When O solute atom in the [001]-tilt Σ5 (210) symmetric grain boundary of bcc W (lowest-energy site, one solute atom per 0.90 nm²) is calculated with r2SCAN, the minimum O-W distance from the solute is 2.04 Å, the atoms-in-molecules (AIM) charge of the O solute atom is -1.30 e and the O solute Voronoi volume is 12.0 Å³.